Simulation summary

With GGA-PBEsol, we obtain for hexagonal In2RuMg6 (#189) a formation enthalpy of -0.06 eV/atom.

With r2SCAN+rVV10+SOC, we obtain for monoclinic Al4GaSb5 (#8) a formation enthalpy of -0.23 eV/atom.

With HSE06 hybrid DFT, we obtain for trigonal Ni4CaS2O6 (#164) a formation enthalpy of -1.01 eV/atom.

With HSE06 hybrid DFT, we obtain for Cu3AuZn4 (P4/mmm) (remark: doubtful: it includes the strain energy of another functional's geometry) a formation enthalpy of -0.14 eV/atom.

With r2SCAN meta-GGA, we obtain for monoclinic Sn4SSeTe2 (#6) (remark: doubtful: it includes the strain energy of another functional's geometry) a formation enthalpy of -0.34 eV/atom.

With PET-OMat-S+D3(BJ) (machine-learned potential), we obtain for cubic BiRhS (#198) a formation enthalpy of -0.50 eV/atom.

With r2SCAN meta-GGA, we obtain for tetragonal Pt2Hf2Sr (#139) a formation enthalpy of -0.92 eV/atom.

Calculations on AuIn (P63/mmc) with DFT-LDA yield a formation enthalpy of -0.27 eV/atom. When AuIn (phase not stated) is measured, the formation enthalpy is -10.8 kcal/mol (298.15 K).

Calculations on rhombohedral In5B2NSb6 (#160) with r2SCAN meta-GGA yield a formation enthalpy of 0.19 eV/atom.

Calculations on rhombohedral AlGaLa2 (#160) with r2SCAN-L (remark: doubtful: it includes the strain energy of another functional's geometry) yield a formation enthalpy of -0.39 eV/atom.

Calculations on BaGe3Si (I4mm) with SCAN yield a formation enthalpy of -0.21 eV/atom.

With HSE06 hybrid DFT, we obtain for Hg3ZnS4 (I-42m) a formation enthalpy of -0.39 eV/atom.

With GGA-PBEsol, we obtain for La4HfZr3Ge4 (C2/m) a formation enthalpy of -0.67 eV/atom.

Calculations on In5P4As (R3m) with PET-OMat-S (machine-learned potential) yield a formation enthalpy of -0.23 eV/atom.

Calculations on ZrMoC2 (R3m) with r2SCAN meta-GGA yield a formation enthalpy of -0.53 eV/atom.

With TM, we obtain for tetragonal Y2NBi (#129) a formation enthalpy of -1.37 eV/atom.

Calculations on TiNb2Si2C5 (P3m1) with MS-PBEl yield a formation enthalpy of -0.02 eV/atom.

Calculations on K3TaSeTe3 (R3m) with GGA-PBEsol yield a formation enthalpy of -0.81 eV/atom.

Calculations on orthorhombic InRbBr3 (#44) with optB86b-vdW (remark: doubtful: it includes the strain energy of another functional's geometry) yield a formation enthalpy of -1.42 eV/atom.

Calculations on RbKCd2As2 (P-3m1) with PET-OMAD-S (machine-learned potential) yield a formation enthalpy of -0.38 eV/atom.

With r2SCAN meta-GGA, we obtain for orthorhombic Co4Y2SiGeAs2 (#38) a formation enthalpy of -0.73 eV/atom.

With PBEsol+D3(BJ), we obtain for trigonal SnAlCaH (#156) a formation enthalpy of -0.44 eV/atom.

With r2SCAN meta-GGA, we obtain for trigonal GaSc4YN6 (#164) a formation enthalpy of -1.80 eV/atom.

Calculations on cubic Sc3MgN (#221) with DFT-LDA yield a formation enthalpy of -0.98 eV/atom.